* LuIr in P63/mmc, -2.4% axial strain in the [0001] direction: r2SCAN+D3(BJ)+SOC near-Fermi-level density of states (DOS, window half-width ≈ 0.2 eV) 0.747 states/eV per atom, average band velocity magnitude at EF 4.339 10⁵ m/s, uniaxial stress (tension positive) -3.398 GPa
* YTiAl in P4/nmm: HSE12s+SOC near-Fermi-level density of states (DOS, window half-width ≈ 0.2 eV) 0.782 states/eV per atom
* NbAsP in P4/nmm, same cell size and shape as HfAsP: LDA near-Fermi-level density of states (DOS, window half-width ≈ 0.2 eV) 0.427 states/eV per atom
* C15 NdIr2: HSE06 near-Fermi-level density of states (DOS, window half-width ≈ 0.2 eV) 1.002 states/eV per atom, spin polarization around the Fermi energy 70.52 %, largest single-site spin moment (m_max) 3.469 Bohr magnetons